Computed values

Calculations on DyCoSn [#62] with r²SCAN yield a size of the spin moment μ_S per cobalt atom with spin-orbit interaction, neglecting 4f moments of 1.62 μ_B. With r2SCAN+U, we obtain for double perovskite NaHoNiWO₆ a size of the spin moment μ_S per nickel atom with spin-orbit interaction, neglecting 4f moments of 1.71 μ_B.